{"formula": "Hf2Zr3S10", "sg": "C2/m", "xc": "SevenNet-l3i5 (machine-learned potential)", "remark": "without LO-TO splitting", "highest Γ-point phonon frequency [cm-1]": 357}
{"formula": "ferroelectric LiNbO3", "sg": "R3c", "case": "started as R3c", "xc": "GGA-PBE", "energy relative to the R-3c phase [meV per atom]": -30.11}